Compound	Symmetry	System	Theory	Remark	Result
TiVCo2Si2 (010) surface	P21/m	3.6 Å film	DFT-PBE	doubtful: it includes the strain energy of another functional's geometry	specific surface energy 2.34 J m-2
TiNbSi2 (010) surface	Cmmm	9.0 Å film	DFT (LDA)	-	N(E) within ~0.2 eV of EF 0.715 states/eV per atom
Cu3In2AlO6	-	(100) slab, about 14 Å thick (on the ordered crystal's own axes), with S for the outermost O	optB86b-vdW	-	work function Φ 5.00 eV
Janus PtSSe	-	2D sheet, 3 layers	DFT (LDA)	doubtful	N(E) within ~0.2 eV of EF 0.174 states/eV per atom
ordered Sr0.5Ca0.5Pb3	P4/mmm	-	PET-OMAD-S (machine-learned potential)	-	average volume per atom 29.5 Å³/atom
ScGeSbTe4	R3m	-	r2SCAN+rVV10	-	unit-cell parameter a 4.172 Å; lattice parameter c 41.99 Å
La5Sb3	P63/mcm	-	DFT-PBE	-	N(E) within ~0.4 eV of EF 1.040 states/eV per atom
WN	P3m1	neutral N vacancy, under +1% of biaxial strain in the (0001) plane, 36-atom cell	DFT-PBE	-	N(E) within ~0.4 eV of EF 0.461 states/eV per atom
NbWAl6	Cmmm	neutral Al vacancy (site 3 of 3), 32-atom cell	DFT (r2SCAN)	-	N(E) within ~0.4 eV of EF 0.134 states/eV per atom
rock-salt zirconium(III) nitride	-	-	PW91	doubtful: the k-mesh, or the interpolation on it, may be too coarse	N(E) within ~0.4 eV of EF 0.316 states/eV per atom
ordered Ba0.5Sr0.5Cl2 (101) surface	P4/mmm	8.2 Å film	DFT (r2SCAN)	doubtful: it includes the strain energy of another functional's geometry	specific surface energy 0.19 J m-2
K6Cl5Br	P2/m	substitutional Rb impurity at the K site (site 4 of 4), 1 in 12	HSE06@PBE	-	theoretical width of the largest electronic gap close to EF 5.803 eV; theoretical energy gap between occupied and unoccupied states 5.803 eV